Task: estimate the r²SCAN result for a (0001) slab of Ta₅Au₆C₄ (P3̄m1, no. 164).
Answer: work function φ 5.01 eV

Q: What does HSE06 give for MgV₂O₆ (C2/m, no. 12)?
A: The total magnetic moment per atom is 0.00 Bohr magnetons per atom.

Q: What does r2SCAN+U+rVV10 give for Co2TaSbO6 (P-3)?
A: The cell volume per atom is 12.9 Å³/atom.

Q: What does r²SCAN give for Nb₂Mo₂O₁₁ (P1̄, no. 2)?
A: The formation energy from the elements is -2.45 eV/atom.

Experiment gives B2O3 (amorphous) a density of 1.84 g/cm³ (glass, relative density).
Task: estimate the optB86b-vdW result for B2O3 (R-3).
Answer: crystal density 2.20 g/cm³ and E_hull (compound itself excluded from the hull) 57 meV per atom

Task: estimate the r2SCAN+rVV10 result for YRhO₃ (Cmcm, no. 63).
Answer: calculated direct band gap 1.43 eV

Q: What does the study of doping limits (r2SCAN+rVV10, against HSE06's band edges) give for As₂S₃ (P2₁/c, no. 14)?
A: The n-type doping limit (E_CBM − E_F) is 0.37 eV and the lowest Fermi level attainable by p-type doping, referenced to the VBM is 0.07 eV.

As measured, As2Te3 (P21/c) has a band gap of 1.0 eV.
Q: What does HSE06 give for As₂Te₃ (P2₁/c, no. 14)?
A: The calculated bandgap is 1.10 eV.